{"formula": "Ba₂Au₂CoO₂Se₂", "sg": "I4/mmm", "xc": "PBEsol+DMFT", "calculated band gap [eV]": 0.9}
{"formula": "Li4NI", "sg": "R-3m", "xc": "GGA-PBEsol", "volume [Å³/atom]": 15}
{"formula": "anti-ReO3-type Na₃N", "xc": "MACE-MPA-0 (machine-learned potential)", "formation energy [eV/atom]": 0.2}
{"formula": "ordered Si₀.₅Ge₀.₅", "sg": "P6̄m2", "case": "at 3 GPa", "xc": "GFN1-xTB (tight binding)", "volume [Å³/atom]": 22}
{"formula": "Ba₂InO₃Br", "sg": "P4/nmm", "xc": "evGW@r2SCAN", "calculated smallest direct gap [eV]": 4.329}
{"formula": "W₂V₂CN₃", "sg": "Cmmm", "case": "using the Ti₂V₂CN₃ cell parameters", "xc": "optPBE-vdW", "density of states within about 0.2 eV of the Fermi level [states/eV per atom]": 0.722}
{"formula": "karelianite (V₂O₃)", "case": "-2% equibiaxial strain in (101̄0)", "xc": "vdW-DF-cx", "net magnetic moment [μB/atom]": 0.4}
{"formula": "Ba₃GaO", "sg": "Pm3̄m", "xc": "HSE06", "lowest optical phonon at the zone centre (negative if imaginary) [cm⁻¹]": 31.48}